DFT results

FeSi (F-43m) was studied in WC (remark: doubtful: it includes the strain energy of another functional's geometry), where its energy relative to the P213 structure equals 1349 meV/atom. Within RPA@r2SCAN, monoclinic TiPt (C2/m) (remark: doubtful: it includes the strain energy of another functional's geometry) is found to have an energy relative to the P213 structure of -51.10 meV/atom.